DFT results

When V_In near the interface of Al2O3 with cation-terminated In0.5Ga0.5As(001) (6.4 Å into the In0.5Ga0.5As from interface 2, the lower cation-terminated (001) face of In0.5Ga0.5As against Al2O3, at a site bonded to 4 As) is calculated with TASK (remark: one site in one model; a metastable level in HSE06; the same calculation in HSE06 missed its lab check), the -1/-2 CTL relative to the In0.5Ga0.5As VBM is 0.27 eV.
We ran r2SCAN on an As vacancy near the interface of pseudomorphic In0.5Al0.5As on In0.5Ga0.5As(001) (3.7 Å into the In0.5Ga0.5As from interface 1, at a site bonded to 2 Ga + 2 In) (remark: one site in one model; one charge is only metastable; the same calculation in HSE06 missed its lab check) and found that its +3/+1 CTL relative to the In0.5Ga0.5As VBM is -0.52 eV and its +1/0 CTL relative to the In0.5Ga0.5As VBM is 0.52 eV.